Simulation summary

[r2SCAN+SOC] SnAgIn (space group P4/nmm, no. 129): density of states within about 0.2 eV of the Fermi level = 0.326 states/eV per atom